Simulation summary

1T-titanium diselenide, two-dimensional structure, 1L
functional: r²SCAN
DOS near EF (about ±0.2 eV): 0.250 states/eV per atom

In₂Sb₂SeTe₅(0 1 0) slab in Cm, 4.3 Å thick film
functional: PBE
ionization potential: 5.32 eV

silicon carbide (SiC) in C2/m, neutral Si vacancy (V_{Si}) (4-fold site), 48-site supercell, μ_Si at the Si-rich limit
functional: r²SCAN
E_form: 2.42 eV

In₃GaP₂As₂ in Pm, neutral P self-interstitial (Pᵢ), 32 atoms per supercell
functional: HSE06
net magnetic moment of the simulation cell (spin only): 1 μ_B
maximum local spin moment: 0.179 μ_B

Li₅CuNb₂S₈ in P-4m2, long dopant–dopant distance
functional: MACE-MPA-0 (machine-learned potential)
pair binding energy (negative = bound): 0.285 eV

MgZn3S3Te in P3m1, neutral Mg vacancy, 32-atom cell
functional: PBEsol
remark: doubtful
calculated widest gap in the density of states around EF: 1.052 eV

BaSrHfSnO₆ in I-4
functional: PBEsol
mean atomic volume: 13.8 Å³ per atom

Ta2Mo2O11 in R-3m
functional: CHGNet 0.3.0+D3(BJ) (machine-learned potential)
mean atomic volume: 15.8 Å³ per atom

monoclinic zirconium oxide(0 0 1) slab, 5.3 Å thick film
functional: PBE
remark: doubtful: the cells may differ in a second way, such as a distortion that only some of them made, so their differences needn't come from the stated change
ionization potential: 7.03 eV

BeGeAsP in Pm
functional: PBE
mean atomic volume: 19.1 Å³ per atom

barium disilicide (BaSi₂), (11-20)-oriented slab, thickness of about 10 Å, with substitution of the outermost Ba by Y
functional: PBEsol
DOS near EF (about ±0.2 eV): 0.439 states/eV per atom

rock-salt MgS in Fm-3m, (001) surface, 13.1 Å film
functional: PBEsol
ionization potential: 5.55 eV

Sc₂GaIn₃N₆ in C2/m
functional: PBEsol
isotropic shear modulus μ (Hill approximation): 107.3 GPa
E_VRH: 272.1 GPa
Γ-point frequency of the computational cell's topmost phonon branch: 590.6 cm⁻¹
mixing enthalpy with respect to R-3m ScInN₂ and R-3m GaInN₂: 10.59 meV per atom
νH: 0.268
aggregate compressional wave velocity VP: 6.950 km s⁻¹

Zn₄Te₂SeS in P-42m
functional: PBEsol
average electron effective mass: 0.10 mₑ

Li2TaNbO6 in R-3, (11-20) surface, 7.7 Å film
functional: PBEsol
surface energy σ: 1.23 J/m^2

4H-germanium(0001) slab, H-terminated 13.3 Å slab
functional: PW91
EA: 4.37 eV